{"formula": "MoLaO4", "sg": "C2/c", "xc": "DFT-r2SCAN", "heat of formation [eV/atom]": -2.88}
{"formula": "Co3Al2NiPt4", "sg": "Amm2", "xc": "r2SCAN+rVV10", "heat of formation [eV/atom]": -0.48}
{"formula": "Zr2MoSi2", "sg": "P4/mbm", "xc": "DFT-HSE06", "heat of formation [eV/atom]": -0.90}
{"formula": "Pt3PdTe3Se5", "sg": "R3", "xc": "DFT-PBEsol", "heat of formation [eV/atom]": -0.28}
{"formula": "ReMo3WS10", "sg": "Cm", "xc": "rVV10", "heat of formation [eV/atom]": -0.83}
{"formula": "Ru2BaO8", "sg": "C2/m", "xc": "DFT-r2SCAN", "heat of formation [eV/atom]": -1.27}
{"formula": "NbSiSb", "sg": "P4/nmm", "xc": "DFT-HSE06", "remark": "doubtful: it includes the strain energy of another functional's geometry", "heat of formation [eV/atom]": -0.54}
{"formula": "Mn5Ge", "sg": "Cmmm", "xc": "MACE-MPA-0 (machine-learned potential)", "remark": "doubtful: it relaxed to a cell whose proportions differ from the given one's by over 8%", "heat of formation [eV/atom]": -0.09}
{"formula": "In2Ti6N", "sg": "P4/mmm", "xc": "DFT-PBEsol", "heat of formation [eV/atom]": -0.62}
{"formula": "ordered Ga0.75Al0.125In0.125As0.75Sb0.25", "sg": "Pm", "xc": "DFT-PBEsol", "heat of formation [eV/atom]": -0.24}
{"formula": "Ru3NbTaCa", "sg": "I4/mmm", "xc": "DFT-HSE06", "heat of formation [eV/atom]": -0.40}
{"formula": "WB4", "sg": "Immm", "xc": "MACE-MPA-0 (machine-learned potential)", "heat of formation [eV/atom]": -0.05}
{"formula": "Pt2Mo5Nb", "sg": "P-4m2", "xc": "GAM", "remark": "doubtful: it includes the strain energy of another functional's geometry", "heat of formation [eV/atom]": -0.06}
{"formula": "Ca12Sn2SiGeO4", "sg": "Pmm2", "xc": "DFT-r2SCAN", "heat of formation [eV/atom]": -1.75}
{"formula": "Co2LiIO6", "sg": "R3", "xc": "RPA@r2SCAN", "remark": "doubtful: it includes the strain energy of another functional's geometry", "heat of formation [eV/atom]": -0.92}
{"formula": "Pt3PdFe", "sg": "Cm", "xc": "MACE-MPA-0 (machine-learned potential)", "heat of formation [eV/atom]": -0.15}